{"compound": "CoAuCu2Sn4", "space_group": "P3m1", "method": "GGA-PBE", "formation energy [eV per atom]": -0.07}
{"compound": "Cd2SeTe", "space_group": "#156", "system": "point defect Sb_Te, 1 in 9", "method": "GGA-PBEsol", "substitution energy E_sub [eV]": 1.51}
{"compound": "germanium dioxide", "space_group": "#205", "system": "(001) surface, 9.5 Å film", "method": "r²SCAN", "calculated band gap Eg [eV]": 2.53, "expt.": "bulk GeO2 (rutile, P42/mnm): band gap = 4.68 eV"}
{"compound": "Mo3ReS8", "space_group": "Pmm2", "system": "As substituting for S (site 3 of 4), 6.25% As", "method": "r2SCAN+D3(BJ)", "remark": "doubtful: the average over energy may be far from the value at the Fermi level itself, and can even change the other way", "density of states N(E) averaged over approximately EF ± 0.4 eV [states/eV per atom]": 0.265}
{"compound": "ScGaN2", "space_group": "#156", "system": "(11-20) surface, 10.1 Å film", "method": "PW91", "E_vac − E_VBM [eV]": 4.43}
{"compound": "WO3", "space_group": "Cmcm", "system": "neutral H interstitial, 32-atom cell, from the pure elements", "method": "r²SCAN", "energy of formation [eV]": 2.35}
{"compound": "cubic BaCl2", "space_group": "Fm-3m", "method": "r²SCAN", "calculated lowest direct band-gap energy E_dir [eV]": 6.070}
{"compound": "Pb2SnS3", "space_group": "#11", "method": "GGA-PBE", "mean atomic volume [A^3/atom]": 26.5}
{"compound": "Sn2GeSe6", "space_group": "#12", "system": "neutral point defect F_i, 27-atom cell, from the pure elements", "method": "revPBE+D3(BJ)", "remark": "doubtful: it includes the strain energy of another functional's geometry", "energy of formation [eV]": -1.65}
{"compound": "Al3P2As", "space_group": "#156", "system": "point defect Sb_As, 1 in 4", "method": "GGA-PBE", "unit-cell edge length a [Å]": 3.975, "unit-cell edge length c [Å]": 9.733, "avg. dopant–NN distance (4 neighbors) [Å]": 2.589, "volume change per atom [%]": 2.191}
{"compound": "trirutile-type MgBi2O6", "method": "SevenNet-l3i5 (machine-learned potential)", "mean atomic volume [A^3/atom]": 13.4}
{"compound": "In2SeS", "space_group": "#160", "system": "2D form, 2 layers", "method": "PBE+D3(BJ)", "energy of cleavage [J/m2]": 0.30}